Simulation summary

Mg14ZnNiO16 [P4/mmm] / r²SCAN+U / c_V(298 K): 0.826 J/g·K
GdWO4Cl [C2/m] / r2SCAN / c_V(298 K): 0.314 J/g·K
Cu1 F6 Ga1 Rb1 [No. 5] / r2SCAN / c_V(298 K): 0.576 J/g·K
Ba1 Cu1 Fe1 O5 Y1 [No. 99] / r²SCAN+U / c_V(298 K): 0.435 J/g·K
Ag1 O8 S2 V1 [No. 12] / r²SCAN+U / c_V(298 K): 0.561 J/g·K
HgCd2Se2S [Cmc21] / r²SCAN+rVV10 / c_V(298 K): 0.232 J/g·K
MnFe2Sb2(PO4)6 [R-3] / r²SCAN+U / c_V(298 K): 0.577 J/g·K
Al4 Ba1 O7 [No. 15] / r2SCAN / c_V(298 K): 0.565 J/g·K
O4 S1 Sn1 [No. 62] / r²SCAN+rVV10 / c_V(298 K): 0.472 J/g·K
Fe1 Mg2 Nb1 O6 [No. 146] / r²SCAN+U / c_V(298 K): 0.637 J/g·K
Cu1 O9 S3 [No. 9] / r2SCAN / c_V(298 K): 0.708 J/g·K
LiBeP [P4/nmm] / r2SCAN / c_V(298 K): 1.27 J/g·K
cubic La2O3 [Ia-3] / r2SCAN / c_V(298 K): 0.332 J/g·K
InS [P63/mmc] / r²SCAN+rVV10 / c_V(298 K): 0.313 J/g·K
Rh2(SeO3)3 [P63/m] / r2SCAN / c_V(298 K): 0.442 J/g·K
Ag1 Ge2 Na5 S7 [No. 15] / r2SCAN / c_V(298 K): 0.582 J/g·K